Simulation summary

PET-MAD-S 1.6+D3(BJ) (machine-learned potential) predicts that a sheet of SnPtS4 in C2/m (2 layers) has a cleaving energy of 0.4 J m-2. rev-vdW-DF2 gives ScGe2SbTe5 in P3m1 a lattice constant a of 4.214 Å and a c of 17.06 Å. GGA-PBE gives the (11-20) surface of RbLaO2 in R-3m (7.5 Å film) an electron affinity of 1.2 eV. GGA-PBEsol predicts that Zr2TaTiSi8 in C222 has a mean separation ⟨d⟩ between tantalum and its 10 closest neighbors of 2.755 Å. GGA-PBEsol gives a MoP2(100) slab in C2/m (11.1 Å film) a WF of 4.7 eV. GGA-PBEsol predicts that In_Hg in CdHgTe2 in R3m (1 in 7) (remark: doubtful: it includes the strain energy of another functional's geometry) has a ΔE_sub of 0.0 eV. PBE+D3 predicts that neutral V_Ge in SnGeO4 in Pmn2_1 (24-atom cell) has a total spin moment per cell of 3.996 μB and a maximum local spin moment of 0.446 μB. GGA-PBEsol gives a B19 MoIr(100) slab in Pmma (11.1 Å film) a WF of 5.0 eV. PBE+D3(BJ) predicts that a sheet of WSTe in R3m (1 layer) (remark: doubtful) has an electron affinity of 3.0 eV. r²SCAN predicts that neutral V_As in lautite (CuAsS) (24-atom cell, from the pure elements) (remark: doubtful: it includes the strain energy of another functional's geometry) has an E_f of 1.5 eV. r²SCAN predicts that Ag_Zn (site 4 of 6) in MgZn3O4 in P3m1 (5.56% Ag) has a lattice constant a of 3.262 Å, a c of 20.84 Å, an average distance from the dopant site to its 4 nearest neighbors of 2.230 Å and an atomic volume change ΔΩ/Ω0 of 1.196 %. GGA-PBEsol predicts that Au3Bi in Pmmn has a lattice constant a of 4.574 Å, a unit-cell parameter b of 5.845 Å, a c of 6.069 Å, a density of 16.37 g cm⁻³, a mean NN distance of 2.872 Å and a minimum atomic pair distance r_min of 2.821 Å.